Calculated properties

LC-ωPBE-D3(BJ)/SMD//B3LYP-D4 gives the Si–N bond-breaking reaction of Si(NHSiH3)(NH2)2-NH2 (a cluster representing silicon nitride) with HF and H3PO4 in water (explicit solvation by 3 extra waters, 1 molar etchant in preassociated form, associative channel, distinct from the lowest channel identified) (remark: this method missed its lab check; ωB97M-V's Si-N barriers are far below those from measured etch rates) a Gibbs free energy barrier at 25 °C (largest rise from the reactants or any preceding minimum) of 72.3 kJ mol⁻¹.
DFT-r2SCAN gives the Si–O complex, with Si substituting for Al and O sitting off-center in the Ni vacancy, in NiAl (space group Pm-3m, #221) (CsCl structure type, 108-site cell, separated by 3.79 Å (4.75 Å between the unrelaxed lattice sites), 1 common host neighbour(s), O with 4 Al and 1 Ni neighbours) a V_rel(pair) − ΣV_rel(isolated defects) of 0.2 Å3, a largest displacement among the host lattice atoms of 0.36 Å, a Si Bader charge of 0.24 e, a minimum Si-Ni distance of 2.27 Å, an off-centre shift of silicon relative to its lattice site of 0.08 Å and an O Bader charge of -1.72 e.
DD-RSH-CAM predicts that interstitial O in Al8SbAs7 (space group F-43m) (an ordered alloy) (remark: a lower state may be missing; may be too deep; this method missed its lab check) has a (1−/2−) thermodynamic transition level above the valence band edge of 0.84 eV and a (1−/2−) thermodynamic transition level below the conduction band edge of 0.94 eV.
r2SCAN+rVV10 gives a top Cu atom (originally bonded to 1 O) carrying 1 Cl and 1 py (the surface has 1 H on its O atoms; py = pyridine) on clean Cu2O(111) (1.24 nm² surface cell) (remark: its electronic state is in doubt) a q_Bader(Cu) of 0.89 e, a total net charge on the ligands (Bader) of -0.65 e, an outward movement of the Cu atom of 2.19 Å, a length of the shortest bond between Cu and a surface atom of 1.99 Å and a residual coordination number of the Cu atom to the surface of 2.
r2SCAN+rVV10//rev-vdW-DF2 predicts that the elementary step WBr5* → WBr4* + Br* on the Si termination of tetragonal WSi2(112) at 6.4 nm⁻² Cl precoverage (in-plane cell area 1.24 nm²) (remark: the same calculation in rev-vdW-DF2 missed its lab check on clean surfaces' barriers; the layer has a lower arrangement that the search missed; the surface itself rearranges; the layer rearranges into a higher form than its reference, and a lower one may exist; may include a further rebuilding of the surface; any barrier to entering the layer is left out) has a TS energy vs. gas-phase reactant of -0.59 eV.
ωB97X-D3(BJ) gives the reactant complex of the gas-phase ligand exchange MoO2(acac)2 + BH3 → MoH(O)2(acac) + BH2OC(CH3)(CHC(CH3)(O)) (singlet; acac: acetylacetonate) a B–O separation for the bond created by the reaction of 3.26 Å and a B-O Mayer bond order (bond formed by the reaction) of 0.00.
DD-RSH-CAM gives iridium at the aluminum position in InAlP2 (space group P-4m2, #115) a dNN(Ir–P) at q = -1 of 2.31 Å, a displacement of Ir from the lattice site in charge state -1 of 0.22 Å, a dNN(Ir–P) at q = -2 of 2.31 Å and a displacement of Ir from the lattice site in charge state -2 of 0.23 Å.
HISS gives interstitial hydrogen near the interfaces of a ZrO2/SiO2 bilayer dielectric on Si(001) (1.4 Å inside the amorphous ZrO2 layer from interface 3 (second SiO2/ZrO2 boundary), coordinated by 1 O when q = +1 and by 2 Zr when q = -1) (remark: one site in one model; one charge is only metastable; the H stays a proton, with its electrons on the stack's own atoms; not converged with the cell's size; the same calculation in HSE06 missed its lab check) a 0/-1 trap level above the silicon valence band edge of -0.17 eV.
rev-vdW-DF2 gives the reaction TaI* → Ta* + I* on Si-terminated TaSi2(10-12) precovered with 15.7 Si per nm² (1.53 nm² cell) (remark: this method puts whole depositions too far uphill; the surface itself rearranges; the layer rearranges into a lower form than its reference; an adsorbed state may be short-lived; the layer is metastable) a ΔE_rxn (species adsorbed separately) of 0.66 eV.
BEEF-vdW on rev-vdW-DF2 geometries predicts that an ordered monolayer of the carboxylic acid C5H10O2 (R-COOH → RCOO* + ½ H2, R = butyl) on bare CoSi2(111), ending in a Si-Co-Si trilayer (2-molecule cell, 5.47 molecules/nm²) (remark: this kind of calculation missed its lab check; such changes were mostly too negative; includes a rearrangement of the surface) has a ΔΦ of -3.02 eV.
LAK on r2SCAN geometries gives an In atom (neighbours O at 2.07, 2.11 and 2.12 Å; nearest metal Ga at 2.96 Å; 1.72 Å from the defect) with the most spin in its sphere at an O vacancy with one H 4.1 Å away (charge 0; as H on metal; the missing O was bonded to 1 In and 2 Ga; the metals nearest to the vacant site are In at 1.7 Å, Ga at 2.3 Å, Zn at 2.3 Å, Zn at 3.8 Å and Ga at 3.8 Å) in amorphous InGaZnO4 of low density (4.75 g/cm³) (remark: not checked against measurements; a learned potential made the glass; the isotropic part lacks core polarization; this form is never the stable one in HSE06) an isotropic hyperfine parameter a for In-115 of 5448 MHz, an A_min(¹¹⁵In) (hyperfine principal value of smallest magnitude) of 5345 MHz, a principal ¹¹⁵In hyperfine coupling constant of intermediate magnitude of 5349 MHz and a largest-magnitude principal value of the ¹¹⁵In hyperfine tensor of 5650 MHz.
DFT-r2SCAN gives (110) cleavage of ZrN (space group Fm-3m, #225) (cleavage across an interplanar gap of 1.62 Å, exposing Zr and N atoms on each side) (remark: r2SCAN probably overstates the clean faces' magnetism) a rigid-body separation energy E_sep at a crack opening of 0.15 Å of 0.173 J m-2, a rigid-body separation energy E_sep at a crack opening of 0.3 Å of 0.595 J m-2, a rigid-body separation energy E_sep at a crack opening of 0.45 Å of 1.149 J m-2, a rigid-body separation energy E_sep at a crack opening of 0.6 Å of 1.752 J m-2, a rigid-body separation energy E_sep at a crack opening of 0.8 Å of 2.544 J m-2 and a rigid-body separation energy E_sep at a crack opening of 1.05 Å of 3.425 J m-2.
DFT-HSE06 gives a defect pair of a lithium interstitial and carbon at the oxygen position in alpha-quartz SiO2 (lowest-energy configuration for each charge state) (remark: not checked against measurements) a (0/1−) thermodynamic transition level above the valence band edge of 4.31 eV, a pressure coefficient of the (0/-1) transition level relative to the valence band maximum of 8 meV/GPa and a pressure coefficient of EC − ε(0/-1) of 98 meV/GPa.
G0W0 from r2SCAN + r2SCAN relaxation energies predicts that interstitial Mo in Al7BN8 (space group Cm) (an ordered alloy) (remark: a lower state may be missing; less sure for a partly filled d or f shell; an unsure finite-size correction; the host's gap may be too narrow; not converged with the cell's size; not checked against measurements) has a (5+/3+) thermodynamic transition level above the valence band edge of 1.23 eV.
r2SCAN+rVV10 on r2SCAN geometries gives one impact of a neutral 50 eV Kr atom on bare Si(100)-p(2×2) surface with asymmetric dimers (normal incidence, impact line 1.79 Å from a top Si atom and 0.84 Å from another Si atom 1.4 Å below the top, slab at 0 K, at peak force on the projectile) (remark: not checked against measurements; one trajectory, not a mean) a potential energy with respect to the substrate at rest and the projectile at infinite separation of 12.52 eV.
r2SCAN+rVV10 predicts that the band of the bend of CH bonded to two C and two Mo (mixed with the bend of CH bonded to two C and Mo; C-C stretch of CH bonded to two C and Mo; the 4th highest in wavenumber of 7 such; 2 modes per cell) at the reacting site before the step C5H5* + H* → CpH (earlier: CpH dissociates at a bond to H) on bare molybdenum (110) substrate (cell area 1.1 nm²) has a contribution of the assigned motion to the band of 50 %.